r2SCAN+rVV10 with HSE06 band edges predicts that Rh (001)/TeO2 (100) has an electron barrier height of 2.15 eV.
r2SCAN+rVV10 with HSE06 band edges gives Ir (111)/β-silicon nitride-type Si3N4 (10−10) an electron barrier height of 3.83 eV.